Compound	Symmetry	Theory	Remark	Formation energy referenced to the P4/mmm phases of Fe2NiZnN and Co2NiZnN [meV atom⁻¹]
FeCo3Ni2Zn2N2	Fmmm	DFT (PBEsol)	doubtful: the cell and its end members may not have kept one structure	7.389